Computed values

| Compound | Space group | Case | Functional | Remark | Isotropic ¹⁷⁷Hf hyperfine coupling a [MHz] | Axial ¹⁷⁷Hf hyperfine coupling b (A∥ = a + 2b) [MHz] |
|---|---|---|---|---|---|---|
| monoclinic hafnium oxide | P21/c | interstitial W, charge -3, spin 1/2, about C1 symmetry, nucleus: Hf with 7 O at 2.10 to 2.27 Å and 1 W at 2.57 Å, 2.57 Å from the atom with the most spin | DD-PBE0 on HSE06 geometries | hardly checked against measurements for such a metal; this charge is never the stable one; the isotropic part lacks core polarization | 42.0 | 6.55 |